- Rb2NaIrO6 (Fm-3m): SevenNet-0 (machine-learned potential) E_form -0.98 eV/atom
- Fe1 Mn4 (I4/m, No. 87), P = 12 GPa: HSE (remark: doubtful: the run may have ended in a false, metastable or unconverged electronic or spin state) calculated bandgap energy 0.00 eV
- N2 Si1 Zn1 (R3m, No. 160), (10-10) biaxial strain, ε = -0.5%: PET-OMat-S+D3(BJ) (machine-learned potential) E_strain 0.564 meV per atom, average in-plane stress (tensile positive) -1.786 GPa
- RaSnF6 (R-3): r²SCAN (remark: without LO-TO splitting) highest-frequency Γ mode without LO–TO splitting 571 1/cm
- Ag2 Ni1 O4 Pt1 (P2/m, No. 10), -1.5% axial strain in the [010] direction: r²SCAN (remark: without LO-TO splitting) highest-frequency Γ mode without LO–TO splitting 672 1/cm
- Ca3GaO (Pm-3m): LDA DOS within ~0.4 eV of E_F 0.590 states/eV per atom
- Hg1 Mg2 Se5 Zn2 (R3m, No. 160): r²SCAN calculated minimum direct band gap 1.030 eV
- Ba1 K2 O2 (P-3m1, No. 164): vdW-DF-cx (remark: without LO-TO splitting) highest-frequency Γ mode without LO–TO splitting 343 1/cm
- As1 P1 Sn1 Zn1 (I2_12_12_1, No. 24): GGA-PBEsol compression modulus 67 GPa
- Pt1 Si2 Zr2 (Immm, No. 71): GGA-PBEsol lowest zone-center optical phonon frequency (negative if imaginary) 117.1 1/cm, electron-phonon coupling constant λ 0.332, electronic mean free path ℓ at room temperature 6.402 nm
- K1 S8 (I-4m2, No. 119): MS-B86bl DOS within ~0.4 eV of E_F 0.550 states/eV per atom
- Fe3 Ni1 Zr8 (P422, No. 89): GGA-PBEsol unit cell dimension a 6.223 Å, unit-cell edge length c 5.573 Å, mass density 7.356 g/cm3, mean nearest-neighbour distance 2.665 Å
- Fe7 Pt1 (Im-3m, No. 229): HSEsol mean atomic volume 12.3 A^3/atom
- Se4 Sn5 Te1 (R-3m, No. 166): PET-MAD-S 1.6 (machine-learned potential) isotropic shear modulus μ (Hill approximation) 24.29 GPa, modulus of elasticity (Hill average) 62.08 GPa, c11 77.43 GPa, c12 25.90 GPa, c13 36.75 GPa, c33 66.11 GPa
- Nb5In (P4/mmm): N12 DOS within ~0.2 eV of E_F 0.805 states/eV per atom
- Al1 Ba4 In1 La2 O2 (I4/mmm, No. 139): MACE-MPA-0 (machine-learned potential) E_form -1.19 eV/atom